{"compound": "cadmium(II) telluride", "space_group": "F4̄3m, #216", "system": "intrinsic SF on (111), under 3% tensile strain along the plane's normal, counting the work against that constant stress, repeated every 43 Å", "method": "HSE06 on r2SCAN geometries", "remark": "not checked against measurements; a shift away from the gap comes only from the repetition", "theoretical bandgap narrowing [eV]": -0.003, "VBM shift relative to the perfect crystal [eV]": 0.003, "E_CBM − E_CBM(perfect crystal) [eV]": 0.006}